Computed values

Within r2SCAN+rVV10, the etch step (*C)2(*CF)CF + HF(g) → (*C)(*CF)CF2 + *CH (HF breaking the C-C back bond) on C(100)-(2×1) diamond surface bearing two F per surface dimer, one on each atom (1.01 nm² cell) (remark: charges from the smooth valence density) is found to have a Bader charge QB (reacting F, TS) of -0.59 e and a Bader charge QB (reacting H, TS) of 0.48 e.